| crystal | case | theory | remark | result |
|---|---|---|---|---|
| 4H-SiC (P63mc) with Ge on 2.08% of the C sites (1.0×10²¹ cm⁻³) | periodic array of neutral dopants, site beside 4 Si (quasi-cubic), at the undoped r2SCAN lattice, site symmetry 3m, no spin-orbit coupling | TASK on r2SCAN geometries | not checked against measurements; another form is close in energy, and other methods may prefer it | shift on doping of the fourth-lowest level into which the conduction band edge splits 0.302 eV; spectral weight of the fourth-lowest level into which the conduction band edge splits 8 % |
| 2H-WS2 (P63/mmc) with Cl on 6.25% of the S sites (2.3×10²¹ cm⁻³) | bulk layered crystal, periodic array of neutral dopants, at the undoped r2SCAN+rVV10 lattice, no spin-orbit coupling | HSE06 on r2SCAN+rVV10 geometries | not checked against measurements | shift on doping of the fourth-lowest level into which the conduction band edge splits 0.073 eV; spectral weight of the fourth-lowest level into which the conduction band edge splits 8 % |
| 4H-SiC (space group P6₃mc) in which Al replaces 6.25% of the C atoms (3.0×10²¹ cm⁻³) | charge-neutral periodic doping, hexagonal site bonded to 4 silicon atoms, cell fixed to the undoped r2SCAN lattice, dopant site symmetry 3m, no spin-orbit interaction | LAK on r2SCAN geometries | not checked against measurements; another form is close in energy, and other methods may prefer it; the conduction band edge is ill-defined | shift on doping of the fourth-lowest level into which the conduction band edge splits (minority spin) -0.092 eV; spectral weight of the fourth-lowest level into which the conduction band edge splits (minority spin) 11 %; shift on doping of the fifth-lowest level into which the conduction band edge splits (minority spin) 0.215 eV; spectral weight of the fifth-lowest level into which the conduction band edge splits (minority spin) 11 %; shift on doping of the sixth-lowest level into which the conduction band edge splits (minority spin) 0.351 eV; spectral weight of the sixth-lowest level into which the conduction band edge splits (minority spin) 32 % |